The reaction [C4H11N]* + MoO2Cl2 → [C4H11N]·MoO2Cl2 at a full inhibitor layer of butylamine (bound by BuNH2 → C4H11N*; 1.7 per nm²), less one molecule per cell, on amorphous Si3N4, surface groups: 4.3 NH2/nm² + 4.3 NH/nm² (lateral cell area 1.16 nm², under 10 Pa of gas) was studied in transition-state theory on optB88-vdW//r2SCAN+rVV10 (remark: not checked against measurements; its edge-sharing tetrahedra may be unusually reactive; one patch of a glass that a learned potential made; the reference layer relaxed to a lower form; the slab has a lower form; with estimated vibrations), where its log10 of the net rate per site in s⁻¹, ignoring competing reactions (250 °C) equals -5.3, its log10 of the net rate per site in s⁻¹, ignoring competing reactions (400 °C) equals -2.9 and its log10 of the net rate per site in s⁻¹, ignoring competing reactions (550 °C) equals -2.4.

The reaction TiCl4 → TiCl4* (between the inhibitors) at a full inhibitor layer of butanethiol (bound by BuSH → C4H9S* + ½ H2; 5.7 per nm²), less one molecule per cell, on bare Ru(0001) (1.57 nm² cell, gas at 10 Pa) was studied in transition-state theory on optB88-vdW//r2SCAN+rVV10 (remark: not checked against measurements; each molecule is taken to wait as the bound ion; from a constrained structure, not a true saddle; the adsorbed precursor is ionized, so this holds only at about one per cell; the inhibitors move aside, over an unknown barrier; the top may be a constrained point on the way into the layer; with estimated vibrations), where its log10 of the net rate per site in s⁻¹, ignoring competing reactions (150 °C) equals 2.4, its log10 of the net rate per site in s⁻¹, ignoring competing reactions (250 °C) equals 2.0 and its log10 of the net rate per site in s⁻¹, ignoring competing reactions (350 °C) equals 0.9.

The reaction O-H* + HfCl4 → O-HfCl3* + HCl on amorphous SiO2 with 4.1 OH per 100 Å² of surface (lateral cell area 1.45 nm², under 10 Pa of gas) was studied in transition-state theory on ωB97M-V//r2SCAN+rVV10 (remark: r2SCAN+rVV10 missed its lab check on sticking probabilities; one patch of a glass that a learned potential made; the slab has a lower form), where its log10 of the net rate per site in s⁻¹, ignoring competing reactions (150 °C) equals 4.1, its log10 of the net rate per site in s⁻¹, ignoring competing reactions (250 °C) equals 4.1, its log10 of the net rate per site in s⁻¹, ignoring competing reactions (350 °C) equals 4.0 and its log10 of the net rate per site in s⁻¹, ignoring competing reactions (450 °C) equals 3.9.

Within transition-state theory on r2SCAN+rVV10, the reaction [C2H6N]* + HfCl4 → Cl* + [C2H6N]HfCl3* at a full inhibitor layer of (dimethylamino)trimethylsilane (bound by SiMe3(NMe2) → SiC3H9* + C2H6N*; 0.8 per nm²) on bare amorphous HfO2 surface (lateral cell area 1.19 nm², under 10 Pa of gas) (remark: not checked against measurements; a higher saddle may lie on the way; an upper limit; in the adsorbed product the ligand only bridges to the surface; one patch of a glass that a learned potential made; other bonds change too; with estimated vibrations) is found to have a log10 of the net rate per site in s⁻¹, ignoring competing reactions (150 °C) of 4.2, a log10 of the net rate per site in s⁻¹, ignoring competing reactions (250 °C) of 4.1 and a log10 of the net rate per site in s⁻¹, ignoring competing reactions (350 °C) of 4.1.

The reaction Ru(tmm)(CO)3 → Ru(tmm)(CO)2* + CO (Ru(tmm)(CO)3 = tricarbonyl(trimethylenemethane)ruthenium) at a full inhibitor layer of 3-hexyne (bound by hexyne + H* → C6H11*; 2.8 per nm²), less one molecule per cell, on native copper oxide modeled as Cu2O(100) with 5.6 bridging OH nm⁻² (lateral cell area 1.43 nm², under 10 Pa of gas) was studied in transition-state theory on optB88-vdW//r2SCAN+rVV10 (remark: not checked against measurements; with estimated vibrations), where its log10 of the net rate per site in s⁻¹, ignoring competing reactions (150 °C) equals -14.2, its log10 of the net rate per site in s⁻¹, ignoring competing reactions (250 °C) equals -11.9 and its log10 of the net rate per site in s⁻¹, ignoring competing reactions (350 °C) equals -10.2.

Within transition-state theory on optB88-vdW//r2SCAN+rVV10, the reaction Ru(EtCp)2 → C14H17Ru* + H* (by C-H scission; Ru(EtCp)2 = bis(ethylcyclopentadienyl)ruthenium) at a full inhibitor layer of (dimethylamino)trimethylsilane (bound by SiMe3(NMe2) → SiC5H14N* + ½ H2; 2.0 per nm²), less one molecule per cell, on clean W(110) (lateral cell area 1.48 nm², under 10 Pa of gas) (remark: not checked against measurements; other bonds change too; with estimated vibrations) is found to have a log10 of the net rate per site in s⁻¹, ignoring competing reactions (150 °C) of 4.2, a log10 of the net rate per site in s⁻¹, ignoring competing reactions (250 °C) of 4.1 and a log10 of the net rate per site in s⁻¹, ignoring competing reactions (350 °C) of 4.1.

The reaction Ru(tmm)(CO)3 → Ru(tmm)(CO)2* + CO (Ru(tmm)(CO)3 = tricarbonyl(trimethylenemethane)ruthenium) at a full inhibitor layer of aniline (bound by aniline + OH* → C6H6N* + H2O; 4.5 per nm²), less one molecule per cell, on amorphous Al2O3 with 7.2 OH per 100 Å² of surface (lateral cell area 1.11 nm², under 10 Pa of gas) was studied in transition-state theory on optB88-vdW//r2SCAN+rVV10 (remark: not checked against measurements; from a constrained structure, not a true saddle; one patch of a glass that a learned potential made; the final products' energy is unknown; the slab has a lower form; with estimated vibrations), where its log10 of the net rate per site in s⁻¹, ignoring competing reactions (150 °C) equals -34.0, its log10 of the net rate per site in s⁻¹, ignoring competing reactions (250 °C) equals -27.5 and its log10 of the net rate per site in s⁻¹, ignoring competing reactions (350 °C) equals -23.1.

Within transition-state theory on r2SCAN+rVV10, the reaction Mo(PhEt)2 → Mo(PhEt)* + PhEt* (Mo(PhEt)2 = bis(ethylbenzene)molybdenum) at a full inhibitor layer of acetylacetone (enol) (bound by Hacac → C5H7O2* + ½ H2; 3.3 per nm²), less one molecule per cell, on clean Mo(110) (lateral cell area 1.54 nm², under 10 Pa of gas) (remark: not checked against measurements; a by-product's leaving isn't counted; a spectator ligand has slipped on or left its metal; from a constrained structure, not a true saddle; other bonds change too; the top may be a constrained point on the way into the layer; with estimated vibrations) is found to have a log10 of the net rate per site in s⁻¹, ignoring competing reactions (150 °C) of -28.3, a log10 of the net rate per site in s⁻¹, ignoring competing reactions (250 °C) of -23.3 and a log10 of the net rate per site in s⁻¹, ignoring competing reactions (350 °C) of -19.9.

Within transition-state theory on optB88-vdW//r2SCAN+rVV10, the reaction Ru(dmbd)(CO)3 → Ru(CO)3* + dmbd* (Ru(dmbd)(CO)3 = tricarbonyl(2,3-dimethylbutadiene)ruthenium) at a full inhibitor layer of butanal (bound by butanal → C4H7O* + ½ H2; 5.6 per nm²), less one molecule per cell, on bare TiN(100) surface (lateral cell area 1.78 nm², under 10 Pa of gas) (remark: not checked against measurements; from a constrained structure, not a true saddle; its electronic state is in doubt; the final products' energy is unknown; the inhibitors move aside, over an unknown barrier; with estimated vibrations) is found to have a log10 of the net rate per site in s⁻¹, ignoring competing reactions (150 °C) of -43.1, a log10 of the net rate per site in s⁻¹, ignoring competing reactions (250 °C) of -35.5 and a log10 of the net rate per site in s⁻¹, ignoring competing reactions (350 °C) of -30.3.

The reaction Si-H* + MoCl5 → Si-MoCl4* + HCl at a full inhibitor layer of butylphosphonic acid (bound by BuPO3H2 + H* → PC4H10O3* + H2; 5.1 per nm²), less one molecule per cell, on Si(100)-(2×1):H with one H per dimer atom (lateral cell area 1.18 nm², under 10 Pa of gas) was studied in transition-state theory on r2SCAN+rVV10 (remark: not checked against measurements; a higher saddle may lie on the way; an unconfirmed saddle; the separated products may be too high; with estimated vibrations), where its log10 of the net rate per site in s⁻¹, ignoring competing reactions (250 °C) equals -22.2, its log10 of the net rate per site in s⁻¹, ignoring competing reactions (400 °C) equals -17.2 and its log10 of the net rate per site in s⁻¹, ignoring competing reactions (550 °C) equals -14.1.